First-principles data

rock-salt SeSn (space group Fm3̄m, cubic), Y atom occupying a Sn lattice site (Y_Sn), substitution level 1/16; r2SCAN+SOC (remark: doubtful); substitution energy: -3.44 eV